Computed values

- ordered Mo0.5W0.5STe, two-dimensional crystal: PBEsol (remark: doubtful: it includes the strain energy of another functional's geometry) energy of mixing from WSTe and MoSTe as such sheets -2.544 meV/atom